Simulation summary

Task: estimate the rev-vdW-DF2 result for the RuF₅ + AlCl₃ → AlCl₃F + RuF₄ reaction with all species adsorbed on Al-terminated RuAl(100).
Answer: Ru-F distance in the transition state (breaking bond) 2.77 Å, F-Al distance in the transition state (forming bond) 4.08 Å, magnitude of the transition state's imaginary frequency (rigid slab) 191 cm-1, net Bader charge on the adsorbate in the transition state -3.76 e and zero-point correction to the forward barrier -0.04 eV